[r2SCAN+D3(BJ)] HfSSe [#164], P-3m1-type order, 12% pairs of dissimilar atoms: atomic volume = 23.6 Å^3/atom
[PET-MAD-S 1.6 (machine-learned potential)] SeICl [#148]: atomic volume = 41.5 Å^3/atom
[PBEsol] WCaO3 [#221], at p = 6 GPa: atomic volume = 11.9 Å^3/atom
[PBEsol] AlGa2PAs2 [#156], (11-20) biaxial strain, ε = +0.75%: atomic volume = 22.1 Å^3/atom